First-principles data

PBEsol predicts that strontium orthogermanate (Ama2, orthorhombic) (-2% (010) biaxial strain) has a static dielectric constant of 12.2.
PBEsol gives BaN2Ti (I-42d, tetragonal) a static dielectric constant of 22.4.
r2SCAN+D4 gives CdS (P42/mnm) (-2.4% uniaxial strain along [110]) a static dielectric constant of 8.4. When unstrained CdS (P63mc) is measured, the static permittivity is 8.9 (300 K).
PBEsol predicts that BaS2Se2Tl2 (Cccm, orthorhombic) (remark: doubtful) has a static dielectric constant of 13.7.